compound; space group; case; method; remark; result
wurtzite AlN; -; C-Hf pair (CN–HfAl), charge +1, spin 1/2, about C3v symmetry, nucleus: C with 3 Al at 1.97 Å and 1 Hf at 2.09 Å, part of the defect and with the most spin; DFT-HSE06; -; "isotropic ¹³C hyperfine coupling a 55.8 MHz; axial ¹³C hyperfine coupling b (A∥ = a + 2b) 59.0 MHz; net spin on the atom (in its Voronoi cell) 0.651 electrons; net s spin on the atom (in its PAW sphere) 0.019 electrons; net p spin on the atom (in its PAW sphere) 0.336 electrons"
4H-SiC; P63mc; Al on C's site, on the hexagonal site of C, net spin 1 μB at charge 0 and 0 μB at charge -1, in a metastable form at charge -1; DFT-HSE06; "the same atoms are lower as another defect; from an extrapolated curve; such barriers missed their lab check, and real ones can be far lower"; classical capture barrier from the configuration-coordinate curves (hole capture at charge -1) 1.85 eV
amorphous SiO2 presenting 1.4 free OH per nm²; -; ligand transfer O* + GeF4 → O-GeF3* + F*, which hands F to a top Si atom (originally bonded to 4 O), surface area of 1.45 nm² per cell; HSE06-D3(BJ)//r2SCAN+rVV10; "not checked against measurements; a higher saddle may lie on the way; one patch of a glass that a learned potential made; the saddle covers only a later part of the step; the saddle covers only part of the step; the site is in a strained three-membered ring; the surface is metastable, as it has a lower form"; reverse barrier 2.13 eV
gaseous LaCl3(AsH3); -; name: (arsine)trichlorolanthanum; binary-encounter-Bethe (BEB) theory on G0W0 levels//ωB97X-D3(BJ); not checked against measurements; "total electron-impact ionization cross section at 12 eV 0.708 Å²; total electron-impact ionization cross section at 15 eV 4.32 Å²; total electron-impact ionization cross section at 20 eV 9.70 Å²; total electron-impact ionization cross section at 30 eV 16.3 Å²; total electron-impact ionization cross section at 50 eV 21.0 Å²; total electron-impact ionization cross section at 70 eV 21.4 Å²"
α-Al2O3; R-3c; interstitial Pt, net spin 0 μB at charge +4 and 1 μB at charge +3; HISS; "the same atoms are lower as another defect; an unsure charge correction; such values missed their lab check"; emission width at 0 K (electron capture at charge +4) 0.92 eV
a-InGaO (In:Ga = 1:5); -; "O atom (bonded to 3 Ga; 2.80 Å from the defect) at an O vacancy holding one H (charge -1; as H on metal; the missing O was bonded to 1 In and 2 Ga; nearest metals Ga at 1.4 Å, Ga at 1.6 Å, In at 2.4 Å, Ga at 2.9 Å and Ga at 3.4 Å)"; LAK on r2SCAN geometries; "such values missed their lab check; a learned potential made the glass; metals trap two of the electrons, and in HSE06 such forms are almost never as stable as charge +1"; quadrupole coupling C_Q of ¹⁷O 5.24 MHz
Ni2Al3; P-3m1; V_Ni–Ar complex, Ar next to 6 Al and 1 Ni, host Al displaced off the lattice sites, including the vacancy's formation, Ar taken from Ar gas, removed Ni referred to the pure element; r2SCAN+rVV10 on rescaled r2SCAN geometries; not checked against measurements; "solution energy (without zero-point energy) 7.30 eV; solution energy (with zero-point energy from r2SCAN) 7.33 eV"
NbB2; P6/mmm; Al interstitial migration; optB86b-vdW on r2SCAN geometries; not checked against measurements; "migration barrier (within the (001) plane) 3.46 eV; upper bound on the migration barrier (in all three dimensions) 3.54 eV; solution energy at the highest saddle (against bulk Al) 11.30 eV; energy of the true interstitial above the lowest form, where it takes a host atom's site 3.34 eV; migration barrier as a true interstitial, never resting on a host atom's site 0.12 eV"
(001) CuCl2; -; reaction Cu(SMe2)* + 2 Cl* → Cu vacancy + CuCl2(SMe2)(g) at a top Cu atom (originally bonded to 4 Cl), surface area of 1.67 nm² per cell; HSE06-D3(BJ)//r2SCAN+rVV10; "not checked against measurements; a lower magnetic state may exist; a state may be metastable; its electronic state is in doubt"; desorption energy of the etch product 2.52 eV
HfZrO4; Pc; N-Ta pair (NO–TaHf), ordered alloy, lowest-energy configuration for each charge state; DD-r2SCAN; "the supercell may bias an open shell's anisotropy; not checked against measurements"; "lowest principal value of the elastic dipole (positive if it expands the crystal) (charge -1, Fermi level at the valence band top) -1.9 eV; middle principal value of the elastic dipole (positive if it expands the crystal) (charge -1, Fermi level at the valence band top) 3.9 eV; highest principal value of the elastic dipole (positive if it expands the crystal) (charge -1, Fermi level at the valence band top) 5.3 eV"
In-Ga-Zn oxide (amorphous, 3:2:1 metal atomic ratio); -; "Ga atom (neighbours O at 1.88, 1.89, 1.90, 2.04 and 2.09 Å; nearest metal In at 3.13 Å; 2.39 Å from the defect) at interstitial H (charge +1; as a hydroxyl; nearest metals Zn at 2.3 Å, Ga at 2.4 Å, In at 2.6 Å, Ga at 3.0 Å and In at 3.0 Å)"; LAK ΔSCF on r2SCAN geometries; "not checked against measurements; a learned potential made the glass; without the cell's charged background, about 0.2 eV higher per unit of positive charge"; core-level Ga 2p binding-energy shift (relative to its element's mean in the defect-free film) 0.24 eV
NH2/NH-terminated β-Si3N4(0001) with 6.0 NH2 nm⁻² and 6.0 NH nm⁻²; -; "surface N atom (bonded to H and Si, and to Si of the adsorbate; accepting an H bond from N, donating an H bond to N; 0.1 Å above the adsorbate-free surface's top heavy atom) beside the adsorbed product of the step N-H* + SiH(NMe2)3 → N-Si(NMe2)3* + H2, adsorption density 0.67 nm⁻²"; r2SCAN on r2SCAN+rVV10 geometries; the product may have lower forms; "Bader charge of N (ground state) -2.01 e; Bader charge of N (with the core hole, counting its charge) -1.59 e"
amorphous InGaZnO4 with a low mass density of 5.53 g cm⁻³; -; "O atom (of a hydroxyl; neighbours Ga at 1.92 Å (which has 5 O), Zn at 2.09 Å (4 O), Zn at 2.13 Å (4 O); H at 0.979 Å; 0.98 Å from the defect) at interstitial H (charge +1; as a hydroxyl; nearest metals Zn at 2.4 Å, Zn at 2.4 Å, Zn at 2.4 Å, Ga at 2.4 Å and In at 2.7 Å)"; r2SCAN with a full core hole; "such values missed their lab check; a learned potential made the glass"; "shift of the onset of the O K-edge absorption (relative to the same atom without the defect) 1.70 eV; shift of the centroid of the O K-edge absorption (relative to the same atom without the defect) 0.73 eV"
MgAl2O4 (amorphous); -; one N2 molecule; r2SCAN+rVV10; "not checked against measurements; a learned potential made the glass; in some cells the gas is partly an ion, which semilocal DFT favours"; "solution energy at the lowest site (from the free gas, negative if bound, median over 5 cells) 0.91 eV; solution energy at the lowest site with zero-point energy (from the free gas, negative if bound, median over 5 cells) 0.98 eV"
amorphous In-Zn oxide (In:Zn = 1:5); -; "O atom (bonded to 4 Zn; 3.93 Å from the defect) at interstitial H (charge -1; as a hydroxyl; nearest metals Zn at 2.4 Å, Zn at 2.6 Å, Zn at 2.7 Å, Zn at 2.9 Å and Zn at 3.0 Å)"; LAK on r2SCAN geometries; "such values missed their lab check; a learned potential made the glass; it may ionize in a larger cell; metals trap two of the electrons, and in HSE06 such forms are almost never as stable as charge +1"; quadrupole coupling C_Q of ¹⁷O -1.79 MHz
β-PbF2(111); -; ligand transfer F* + SiHCl(CH3)2 → Cl* + SiHF(CH3)2, which hands Cl to a top Pb atom (originally bonded to 7 F), 1.35 nm² cell; rev-vdW-DF2//r2SCAN+rVV10; "not checked against measurements; may include a rearrangement of the surface; other bonds change too"; reaction energy (from the most strongly bound state found to the separated products) 0.57 eV
a-InZnO (In:Zn = 1:3); -; "O atom (neighbours Zn at 1.99 Å (which has 3 O), Zn at 2.06 Å (4 O), In at 2.12 Å (5 O), In at 2.19 Å (6 O); 2.0 Å from the defect) at an O vacancy (charge 0; the missing O was bonded to 3 In and 1 Zn; nearest metals In at 1.8 Å, In at 2.0 Å, Zn at 2.5 Å, In at 2.7 Å and In at 3.5 Å), smeared by 1 eV, energy axis anchored to the peak position measured for ZnO"; LAK with a full core hole on r2SCAN geometries; "such values missed their lab check; a learned potential made the glass; it may ionize in a larger cell"; "onset of the O K-edge absorption (where the cross-section reaches 0.25 Mb) 531.59 eV; centroid of the O K-edge absorption (over 528 to 548 eV) 538.44 eV; peak energy of the O K-edge absorption (1st of 3 peaks) 533.9 eV; peak energy of the O K-edge absorption (2nd of 3 peaks) 539.2 eV; peak energy of the O K-edge absorption (3rd of 3 peaks) 543.5 eV"
O_i at the 52.2° Σ75 (3 -4 0)/(2 -11 10) asymmetric GB in NiAl (CsCl type); -; site at rank 1 of 141 in descending stability according to a machine-learned interatomic potential, solute atoms per area 0.81 nm⁻²; DFT-PBEsol; "not checked against measurements; counted from an added atom in the bulk, though it's lower there on a host's site; may depend on the cell's size"; segregation energy from an interstitial site in bulk NiAl (negative if bound) -1.95 eV
the gas-phase abstraction Hf(CH3O)4 + OH → Hf(CH3O)3(HCHO) + H2O; -; -; ωB97X-D3(BJ); -; "C-H distance (reacting bond in the first reactant) 1.10 Å; C-H Mayer bond order (reacting bond in the first reactant) 0.98; Hirshfeld charge on the Hf in the first reactant 0.88 e; Hirshfeld charge on the C at the reaction site in the first reactant -0.03 e"
interstitial H in a non-crystalline In-Al-Zn mixed oxide (In:Al:Zn = 3:1:2 by moles of metal); -; average over sites; HISS; "a learned potential made the glass; not checked against measurements; some of its traps are shallow in r2SCAN, and may ionise in a larger cell"; "transition level below conduction band (+1/-1) -0.33 eV; transition level below conduction band (+1/-1, after any downhill hop at each charge) -0.34 eV"
hydroxylated monoclinic ZrO2(-111), with 4.5 bridging OH per nm²; -; C atom (bonded to 2 H, C and S) of intact adsorbed HexSH, coverage 0.75 per nm²; r2SCAN on r2SCAN+rVV10 geometries; at best metastable, as a reacted form is lower; "Bader charge of C (ground state) -0.10 e; Bader charge of C (with the core hole, counting its charge) -1.10 e; adsorbate's gain of Bader electrons with the core hole (which overstates the charge transfer) 0.14"
Mo3Si; Pm-3n; freestanding 0.74 nm thick membrane with (111) surface orientation, made, thickness 11 atomic layers, two Si-terminated surfaces, T = 300 K, I ∥ [10-1], resolved by atomic-sphere weights; DFT-r2SCAN; -; "share of the ballistic conductance (layer 1 from the top, Si) 1.4 %; share of the ballistic conductance (layer 2 from the top, Mo) 26.4 %; share of the ballistic conductance (layer 3 from the top, Si) 0.6 %; share of the ballistic conductance (layer 4 from the top, Mo) 10.7 %; share of the ballistic conductance (layer 5 from the top, Si) 0.3 %; share of the ballistic conductance (layer 6 from the top, Mo) 19.3 %"
HfC; Fm-3m; interstitial Ga; DFT-r2SCAN; not checked against measurements; solution energy (against bulk Ga) 6.88 eV
WC; P-6m2; free-standing 0.71 nm thick (0001) film, 5 atomic layers, both faces W-terminated, with 6.8 H atoms/nm² adsorbed in an ordered layer on the top face; PBEsol on rescaled r2SCAN geometries; not checked against measurements; adsorption energy per H atom (against ½ H2, negative if bound, without zero-point energy) -0.92 eV